First-principles data

compound, symmetry, system, functional, calculated smallest direct gap [eV]
triclinic C10H8Br2F2N2Pd, "P-1, #2", at 1 GPa, r2SCAN-L, 2.370
orthorhombic Cs2Na2HfS4, "C222, #21", -, DFT-HSE06, 4.141
rhombohedral Ag4CuCl5, "R3m, #160", -, DFT-HSE06, 2.059
C10H14O4Ni, P-1, -, CAM-B3LYP, 7.140